rev-vdW-DF2 gives RhCl(PF3)* → RhCl* + PF3* on Si-terminated RhSi(011) (MnP type, lattice parameters b < a < c) (remark: a much lower path may exist) a Rh-P distance in the transition state (breaking bond) of 3.75 Å, a magnitude of the transition state's imaginary frequency (rigid slab) of 27 cm-1, a net Bader charge on the adsorbate in the transition state of -1.00 e and a zero-point correction to the forward barrier of -0.01 eV. rev-vdW-DF2 gives the reaction RhCl(PF3)* → RhCl* + PF3* on Rh(111) precovered with 2.0 CN per nm² (1.01 nm² cell) (remark: the barrier may be too high, as the path starts above the reactants' lowest state) a Rh-P distance in the transition state (breaking bond) of 3.22 Å, a magnitude of the transition state's imaginary frequency (rigid slab) of 58 cm-1, a net Bader charge on the adsorbate in the transition state of -0.15 e and a zero-point correction to the forward barrier of -0.04 eV. rev-vdW-DF2 predicts that the reaction RhH(PF3)4* → RhH(PF3)3* + PF3* on Al/Rh-terminated RhAl(110) has a Rh-P distance in the transition state (breaking bond) of 3.06 Å, a magnitude of the transition state's imaginary frequency (rigid slab) of 69 cm-1, a net Bader charge on the adsorbate in the transition state of -0.32 e and a zero-point correction to the forward barrier of -0.08 eV.